DFT results

With PBEsol, we obtain for Ir3ZnGa2 (space group P4/mmm) a bulk modulus of 244 GPa. With MACE-MPA-0+D3(BJ) (machine-learned potential), we obtain for ordered In₀.₃₇₅Ga₀.₆₂₅Se₀.₆₂₅S₀.₃₇₅ (space group P3m1) (remark: without LO-TO splitting) a top optical phonon of 313 cm⁻¹. Calculations on Li2LaAlO4 (space group I-42m) with PBEsol+D3(BJ) (remark: doubtful: it includes the strain energy of another functional's geometry) yield an energy of formation of -2.9 eV per atom. With HSEsol, we obtain for the platinum nickel germanide PtNi₂Ge₃ (space group P4/mmm) a volume of 13 Å³ per atom. Calculations on the Mg-Ta-Zn compound MgTaZn₂ (space group Fm3̄m) with PBEsol yield a volume of 16 Å³ per atom. Calculations on ordered PbGe₀.₅Si₀.₅ (space group I2₁2₁2₁) with HSE06 yield a density of states within about 0.4 eV of the Fermi level of 0.130 states/eV per atom. Measurements on H2 (solid, P63/mmc) at ambient pressure find an optical gap of 11.1 eV (solid hydrogen, absorption edge, approximate). Calculations on hydrogen (H) (space group P6₃/mmc) (at 1 GPa) with sX-LDA yield a theoretical smallest direct gap of 8.473 eV. Calculations on Pt2AgZn (space group Pmmm) with HSE06 yield a volume of 15 Å³ per atom. Experiment gives AgCl (rock-salt, Fm-3m) a band gap of 3.2 eV (300 K, indirect). With WC, we obtain for silver(I) chloride (AgCl) (space group P6₃/mmc) a theoretical band gap of 0.9 eV. Calculations on ordered In₀.₅Al₀.₅BN₂ (space group I4̄) with PBEsol yield a theoretical band gap of 3.0 eV. Experiment gives unstrained ZnO (hexagonal) a band gap of 3.2 eV (300 K, direct). Calculations on B1 zinc(II) oxide (+1.5% uniaxial strain along [001], other dimensions held) with mTASK yield a theoretical band gap of 2.1 eV. With r2SCAN, we obtain for the Ta-Rh compound TaRh (space group P4/mmm) an energy of formation of -0.5 eV per atom. With r2SCAN, we obtain for LiAlTe2 (space group P-3m1) a mean electron mass of 0.29 electron masses. Calculations on the La-Ru-Pt compound La₂Ru₃Pt (space group R3̄m) with SevenNet-l3i5 (machine-learned potential) yield a bulk modulus of 133 GPa. Calculations on the Pd-Cu-Al compound Pd₂CuAl₄ (space group P4/mmm) with PET-MAD-S 1.6 (machine-learned potential) yield a bulk modulus of 125 GPa. With r²SCAN+SOC, we obtain for the hafnium molybdenum germanide HfMoGe (space group Pnma) (+3% biaxial strain in the (100) plane) a density of states within about 0.4 eV of the Fermi level of 0.433 states/eV per atom. Calculations on C4 Si1 Ti1 V2 (space group P3m1) (+0.75% uniaxial strain along [0001]) with PBEsol yield a density of states within about 0.2 eV of the Fermi level of 0.529 states/eV per atom, an energy relative to the unstrained cell of 0.480 meV/atom and a uniaxial stress, positive in tension of 1.738 GPa. With GAM, we obtain for Au2 Cu2 In2 Pd1 Pt1 (space group C222) an energy of formation of -0.3 eV per atom. Calculations on Cs2SrZnI2Br4 (space group I4/mmm) with M06-SX yield a volume of 38 Å³ per atom. With PET-MAD-S 1.6 (machine-learned potential), we obtain for Ir1 Se1 Si1 (space group P2₁/c) a shear modulus (Hill average) of 93.54 GPa, a Young's modulus (Hill average) of 230.0 GPa, a Poisson's ratio (Hill average) of 0.229, a longitudinal speed of sound in a polycrystal of 5.283 km/s, a transverse speed of sound in a polycrystal of 3.131 km/s and an elastic Debye temperature of 398.7 K. With r2SCAN, we obtain for the lanthanum palladium platinum silicide La₄PdPtSi₆ (space group C2) a density of states within about 0.4 eV of the Fermi level of 0.435 states/eV per atom, a highest zone-centre vibration of the computed cell of 392.4 cm⁻¹ and an energy of mixing from La2PdSi3 and La2PtSi3 in the Imm2 structure of -0.723 meV/atom. Calculations on the calcium magnesium selenide CaMgSe₂ (space group P4/mmm) (-1.5% biaxial strain in the (100) plane, other dimensions held) with PBEsol+D3 yield an energy relative to the unstrained cell of 4.874 meV/atom and a mean in-plane stress, positive in tension of -2.367 GPa. Experimentally, HfO2 (phase not stated) has a density of 10.2 g/cm³. With r2SCAN, we obtain for hafnia (HfO₂) (space group C2/m) a density of 8.033 g/cm³, a mean distance to the nearest neighbour of 2.048 Å, a lattice constant c of 5.678 Å, a β of the conventional cell of 121.3 ° and a mean distance from the Hf site to its 6 nearest neighbours of 2.089 Å. With PBEsol+D3, we obtain for the Mg-Ag-In-Sn compound MgAgInSn (space group Cm) a density of states within about 0.2 eV of the Fermi level of 0.350 states/eV per atom and a mean Fermi velocity of 6.557 10⁵ m/s.